First-principles data

With HSE12s, we obtain for Ru3Ga (space group Fm-3m, cubic) (at the lattice parameters of Fe3Ga) (remark: without LO-TO splitting) a top optical phonon of 242 cm⁻¹.

Calculations on Mo2TaNbC4 (space group Pmm2, orthorhombic) with MACE-MPA-0 (machine-learned potential) (remark: without LO-TO splitting) yield a top optical phonon of 568 cm⁻¹.

Calculations on Mg2CdHg4S7 (space group R3m, rhombohedral) (biaxial ε∥ = +1%, (0001) plane) with DFT-r2SCAN (remark: without LO-TO splitting) yield a top optical phonon of 376 cm⁻¹.

With DFT-PBEsol, we obtain for Ca3PBr3 (space group Pm-3m, cubic) (uniaxial [001] strain of -0.5%) (remark: without LO-TO splitting) a top optical phonon of 234 cm⁻¹.

Calculations on GdLiO2 (space group R-3m, rhombohedral) with DFT-PBEsol (remark: without LO-TO splitting) yield a top optical phonon of 777 cm⁻¹.

Calculations on LaGe2 (space group I41/amd) (on the lattice of LaSi2) with PET-MAD-S 1.6 (machine-learned potential) (remark: without LO-TO splitting) yield a top optical phonon of 269 cm⁻¹.

Calculations on CaYCuS3 (space group C2/m, monoclinic) with DFT-PBEsol (remark: without LO-TO splitting) yield a top optical phonon of 308 cm⁻¹.

Calculations on Hg2SnPbAs4 (space group I-42m, tetragonal) with DFT-HSE06 (remark: without LO-TO splitting) yield a top optical phonon of 220 cm⁻¹.